Q: What does DFT-PBEsol give for HfTiGe2O8 (Pmmm, #47)?
A: The mean atomic volume is 10 Å3/atom.

Task: estimate the DFT-PBEsol result for CdZrSeO6 (P312).
Answer: elastic stiffness c33 130.4 GPa, elastic stiffness c44 25.90 GPa, Voigt-Reuss-Hill Poisson ratio ν_VRH 0.348, polycrystalline longitudinal sound velocity 5.573 km s⁻¹, isotropic aggregate VS 2.689 km s⁻¹ and elastic Debye temperature θD 388.9 K

Q: What does PET-OMat-S (machine-learned potential) give for K2Ca2AsP (P-4m2) (remark: without LO-TO splitting)?
A: The maximum zone-center phonon frequency (no LO-TO splitting) is 200 cm⁻¹.

Q: What does SevenNet-0 (machine-learned potential) give for ordered In1.5Al0.5Se3 (R3, #146) (-0.75% biaxial strain in the (0001) plane)?
A: The mean atomic volume is 25 Å3/atom.